{"compound": "bulk brookite (Pbca) TiO2", "method": "one-shot HSE06 on r2SCAN+rVV10 orbitals and geometries", "remark": "not checked against measurements; these methods wrongly put other TiO2 phases below rutile", "energy relative to bulk rutile (P42/mnm) [meV per cation]": -42.7}